Calculated properties

[HSE06+D3(BJ)] Hf2VTe6 (C2/m, no. 12), ultrathin sheet, 1-layer slab: computed band gap = 0.00 eV
[mBEEF] KLiBr2 (Cmcm), (010) surface, 14.5 Å film (remark: doubtful: it includes the strain energy of another functional's geometry): surface energy = 0.27 J/m²
[DFT (PBEsol)] AgCuF6 (R-3, no. 148) (remark: without LO-TO splitting): highest zone-center phonon = 532 cm⁻¹
[MS-PBEl] YbAl2Si2 (P-3m1, no. 164), (11-20) surface, thickness t = 8.3 Å (remark: 4f levels left out): ionization energy = 3.87 eV
[DFT (PBEsol)] AgAuLiPO4 (I-4, no. 82): volume = 12.2 Å³ per atom
[HSE06 hybrid DFT] ordered Hf0.5Ti0.5N (R3m, no. 160), neutral B interstitial, 28 atoms/cell: density of states within about 0.4 eV of the Fermi level = 0.282 states/eV per atom
[SevenNet-l3i5 (machine-learned potential)] NbNiB (P-62m, no. 189), Ni-site Fe, 1 of 9 replaced: substitution energy = -0.11 eV
[DFT (PBEsol)] Sc4RhPd3 (P4/mmm, no. 123), Pd-site Ni (next to 6 Pd and 8 Sc), 1 of 12 replaced: density of states within about 0.4 eV of the Fermi level = 0.670 states/eV per atom